We ran r²SCAN+rVV10 on the band of the rock of CH3 bonded to In (the lower in wavenumber of 2 such; 2 modes per cell) at the reacting site after the step Hf-O-H* + InMe3 → Hf-O-InMe2* + CH4 (earlier: HfCl4 binds at O-H and loses Cl as HCl, then H2O replaces the grafted group's Cl with OH, releasing HCl (three times)) on α-cristobalite SiO₂(101) with a single-silanol density of 4.9 nm⁻² (computational cell 1.6 nm² in area) (remark: such values missed their lab check in r2SCAN+rVV10; the product may have lower forms; less sure, as it couples to atoms that were held) and found that its lower end of the band's harmonic frequency range is 670 cm-1 and its harmonic vibrational frequency of the band's highest mode is 692 cm-1.

We ran r²SCAN+rVV10 on the band of the wag of NH2 bonded to Si (mixed with the motion of the slab's own bonds; 6 modes per cell) at the reacting site before the step N-H* + HfCl4 → N-HfCl3* + HCl on NH₂/NH-terminated β-Si₃N₄(101̄0) (4.5 NH₂ nm⁻², 4.5 NH nm⁻²) (computational cell 1.3 nm² in area) (remark: such values missed their lab check in r2SCAN+rVV10; less sure, as it couples to atoms that were held) and found that its lower end of the band's harmonic frequency range is 697 cm-1 and its harmonic vibrational frequency of the band's highest mode is 731 cm-1.